Computed values

Within DFT-r2SCAN, the 14 Zn atoms in amorphous In-Ga-Zn-O (In:Ga:Zn = 3:1:1) (quenched, defect-free, sample ID 8) (remark: such values missed their lab check; a learned potential made the glass) is found to have an average absolute nuclear quadrupole coupling constant C_Q of ⁶⁷Zn across all sites of 22.3 MHz, an average absolute nuclear quadrupole coupling constant (C_Q) of ⁶⁷Zn for the 9 sites with 4-fold oxygen coordination of 22.7 MHz and an average absolute nuclear quadrupole coupling constant (C_Q) of ⁶⁷Zn for the 3 sites with 5-fold oxygen coordination of 14.0 MHz.
the surface reaction O$_2$(a) → 2 O(a) on rhodium (111) precovered with 2.5 Me-amd per square nanometre (1.57 nm² cell, Me-amd: N,N'-dimethylacetamidinate) was studied in rev-vdW-DF2, where its transition-state O–O bond length for the bond being broken equals 1.66 Å, its abs(ν$_{imag}$) at the TS, rigid slab equals 391 cm-1, its net Bader charge of the adsorbate at the transition state equals -0.99 e and its ZPVE correction to the forward barrier height equals -0.03 eV.
O$_{\mathrm{i}}$-B$_{\mathrm{Si}}$ in zinc-blende SiGe (an ordered alloy, charge -1, C1 but nearly Cs symmetry, local vibrational mode: the 4th highest of 6) was studied in DFT-r2SCAN (remark: the structure may be metastable in r2SCAN), where its harmonic vibrational frequency shift on substituting ¹⁰B for the defect's ¹¹B equals 24.3 cm-1.
Within DFT-r2SCAN, an O vacancy in amorphous In-Ga-Sn-Zn oxide (In:Ga:Sn:Zn = 2:1:1:2) (averaged over sites, Fermi level at E$_C$, chemical potential from ½O$_2$) (remark: a learned potential made the glass; not checked against measurements; some of its traps are shallow in r2SCAN, and may ionise in a larger cell) is found to have an energy of formation for charge state 0 of 3.68 eV.